Computed values

Task: estimate the transition-state theory on rev-vdW-DF2//r²SCAN+rVV10 result for bis(2,4-dimethylpentadienyl)ruthenium adsorbed on amorphous Si3N4 surface with 4.3 NH2 nm⁻² and 4.3 NH nm⁻² (1.16 nm² cell) (remark: not checked against measurements; one patch of a glass that a learned potential made; the slab has a lower form).
Answer: Arrhenius activation energy of molecular desorption at 250 °C 0.62 eV, base-10 logarithm of the rate constant for desorption of the intact molecule in s⁻¹ at 150 °C 10.2, base-10 logarithm of the rate constant for desorption of the intact molecule in s⁻¹ at 250 °C 11.7 and base-10 logarithm of the rate constant for desorption of the intact molecule in s⁻¹ at 350 °C 12.6

Task: estimate the transition-state theory on ωB97M-V//r²SCAN+rVV10 result for PH3 adsorbed on methylated a-SiO2 representing SiOCH, with surface densities of 2.8 nm⁻² for Si-CH3 and 1.4 nm⁻² for OH (1.45 nm² cell) (remark: not checked against measurements; one patch of a glass that a learned potential made; the slab may have a lower form).
Answer: Arrhenius activation energy of molecular desorption at 250 °C 0.29 eV, base-10 logarithm of the rate constant for desorption of the intact molecule in s⁻¹ at 150 °C 10.9, base-10 logarithm of the rate constant for desorption of the intact molecule in s⁻¹ at 250 °C 11.6, base-10 logarithm of the rate constant for desorption of the intact molecule in s⁻¹ at 350 °C 12.0 and base-10 logarithm of the rate constant for desorption of the intact molecule in s⁻¹ at 450 °C 12.3